A Zn-for-Te substitution in β-gallium telluride (1/16 substitution) was studied in HSE06+D3(BJ), where its calculated occupied-unoccupied gap equals 0.000 eV.
Within HSE, a Fe-for-As substitution (8-fold site) in monoclinic niobium diarsenide in C2/m, monoclinic (1/24 substitution) is found to have a calculated occupied-unoccupied gap of 0.000 eV, a net μ_spin per cell of 1 μB and a highest spin moment of any atom of 3.131 μB.